1. Ni3Al (space group Fm-3m), at 3 GPa: LAK theoretical bandgap 0.00 eV [experimental value: Ni3Al (phase not stated) at ambient pressure: band gap 0 eV (metallic, no gap)]
2. VW$_{2}$NbS$_{8}$ (space group P3m1), biaxially strained by +1.5% in the (0001) plane: PBE+D3(BJ) average volume per atom 17.9 Å³/atom
3. ordered YSc$_{0.5}$In$_{0.5}$N$_{2}$ (space group R3m), -3.6% biaxial strain parallel to (0001), zero out-of-plane strain: GGA-PBE average nearest-neighbor distance ⟨d$_{NN}$⟩ 2.304 angstrom, minimum distance from Y to its nearest neighbors 2.340 angstrom, distance from yttrium to the furthest atom in its first coordination sphere 2.378 angstrom
4. LaScAl$_{2}$O$_{6}$ (space group R32): GGA-PBEsol (remark: without LO-TO splitting) highest phonon wavenumber at q = 0 (without LO–TO splitting) 761 cm^-1